First-principles data

| compound | system | method | remark | thermodynamic charge-state transition energy (+2/+1) measured from the valence band top of amorphous Al2O3 [eV] |
|---|---|---|---|---|
| an O vacancy near the interface of amorphous Al2O3 on amorphous SiO2 | 2.1 Å into the amorphous Al2O3 from interface 1 | hybrid DFT (HSE06) | one site in one model; a metastable level; an unsure charge correction; a lower structure may be missing; this method missed its lab check | 4.38 |